Calculations on the neutral Ca self-interstitial (Ca_i) in monoclinic Ca2VMnO7 (space group Cm, #8) (33-atom cell, from the pure elements) with HSE06 hybrid DFT yield a formation energy of -4.48 eV.
Calculations on monoclinic Cd3ZnS4 (space group Pm, #6) with HLE16 yield a calculated widest gap near the Fermi level of 2.707 eV and a calculated gap between filled and empty levels of 2.707 eV.
Calculations on a neutral Se-on-Cu antisite (site 2 of 3) in Cu6MnWSe8 (space group P-4m2) (32-atom cell, from the pure elements) with GGA-PBEsol yield a formation energy of 1.58 eV.
Calculations on a (010) thin film of Mg5Rh6Bi (about 13 Å thick ({110} on the underlying cubic axes), with Cd for the outermost Mg) with GGA-PBEsol yield a mean distance to the nearest neighbour of 2.667 Å, a height between the outermost atoms of 11.70 Å and a distance from a replaced site to the nearest atom of the rest of the film of 2.718 Å.
Calculations on a neutral Se antisite on the S site (SeS) in trigonal TiPt2S2Se4 (space group P-3m1, #164) (36-atom cell) with r2SCAN meta-GGA yield a density of states within about 0.4 eV of the Fermi level of 0.288 states/eV per atom.
With GGA-PBEsol, we obtain for L21 TiMn2Ge(1 1 0) surface (8.2 Å film) (remark: doubtful) a magnetic moment of 0.70 μB/atom.
Calculations on a C dopant on a N site (CN) (site 4 of 5) in monoclinic Ga5AlN5P (space group Cm, #8) (20% C) with GGA-PBEsol yield a density of states within about 0.4 eV of the Fermi level of 0.086 states/eV per atom.
Calculations on a Ge dopant on a C site (GeC) (next to 2 Ta and 4 Ti) in cubic TaTi3C4 (space group Pm-3m, #221) (1 in 16) with DFT-LDA (remark: doubtful: it includes the strain energy of another functional's geometry) yield a substitution energy of 4.05 eV.
With SG4, we obtain for a neutral In antisite on the Hf site (InHf) in tetragonal HfAuIn (space group I4/mmm, #139) (30-atom cell, from the pure elements) (remark: doubtful: it includes the strain energy of another functional's geometry) a formation energy of 0.96 eV.
With r2SCAN meta-GGA, we obtain for the (010) surface of PdNiGeSi (space group Pmc21) (5.9 Å film) a work function of 4.27 eV.
With optB88-vdW, we obtain for a Sc dopant on a Ti site (ScTi) in monoclinic TiAg4 (space group C2/m, #12) (1 in 6) (remark: doubtful: it includes the strain energy of another functional's geometry) a substitution energy of -1.45 eV.
Calculations on tetragonal TaSi2C3(1 0 0) surface (space group I-4m2, #119) (9.5 Å film) with r2SCAN meta-GGA yield a surface energy of 1.89 J/m2.
With r2SCAN+D3(BJ), we obtain for monoclinic LaY2ScO6(0 1 0) surface (space group Cm, #8) (5.6 Å film) an electron affinity of 1.17 eV.
Calculations on the (0 1 0) face of orthorhombic PBr5 (phosphorus pentabromide) (space group Pbcm, #57) (8.8 Å film) with PBEsol+D3 (remark: doubtful: it includes the strain energy of another functional's geometry) yield a surface energy of 0.10 J/m2.
Calculations on a Co dopant on an Al site (CoAl) in C38-type manganese aluminum germanide (25% Co) with PBEsol+DMFT yield a largest lasting moment of a d shell in the paramagnet of 2.118 μB and a largest instantaneous moment of a d shell of 2.711 μB.
Calculations on cubic CrMn2Si(1 1 0) surface (space group Fm-3m, #225) (7.8 Å film) with GGA-PBEsol (remark: doubtful) yield a mean distance to the nearest neighbour of 2.359 Å, a distance between the film's outermost nuclei of 6.214 Å and a shortest distance between two atoms of 2.340 Å.
Calculations on a neutral vacant Al site (VAl) (next to 4 As) in orthorhombic Al6As5Sb (space group C222, #21) (24-atom cell) with r2SCAN meta-GGA yield a mean outward shift of the defect site's first shell of neighbours of 0.031 Å and a largest shift of a host atom of 0.101 Å.
With GGA-PBEsol, we obtain for CdHgZn3S5 (space group Pm) a hole mass (harmonic mean over directions) of 0.351 m_e and an energy of mixing from Hg2Zn3S5 and Cd2Zn3S5 in the R3m structure of -0.300 meV/atom.
With DFT-LDA, we obtain for rhombohedral K3CuC4N4 (space group R3c, #161) a calculated widest gap near the Fermi level of 4.112 eV and a calculated gap between filled and empty levels of 4.112 eV.
With DFT-LDA, we obtain for a neutral S vacancy (site 1 of 3) in NbW3S3Se5 (space group P3m1) (36-atom cell) a density of states within about 0.4 eV of the Fermi level of 0.307 states/eV per atom.
With r2SCAN+D3(BJ), we obtain for a Se dopant on a S site (SeS) (3-fold site) in rhombohedral Bi3S4 (space group R-3m, #166) (1 in 16) a density of states within about 0.4 eV of the Fermi level of 0.325 states/eV per atom.
Calculations on an As dopant on a Ge site (AsGe) in orthorhombic Sc5Ge2Te2 (space group Cmce, #64) (1 in 8) with r2SCAN meta-GGA yield a density of states within about 0.4 eV of the Fermi level of 0.795 states/eV per atom.
With PBEsol+D3(BJ), we obtain for a two-dimensional structure of monoclinic Ga2Se3 (gallium(III) selenide) (space group C2/m, #12) (1 layer) an ionization potential of 5.15 eV.
Calculations on tetragonal Ti4VGe3(1 0 1) surface (space group I4/mcm, #140) (4.4 Å film) with GGA-PBEsol yield a calculated band gap of 0.00 eV.